DFT results

Ag<sub>2</sub>AlLi [P4/mmm, tetragonal], ε<sub>biax</sub> = +1.5% in the (001) plane, all other strains zero / MACE-MPA-0 (machine-learned potential) (remark: without LO-TO splitting) / maximum zone-center phonon frequency (no LO-TO splitting): 314 cm^-1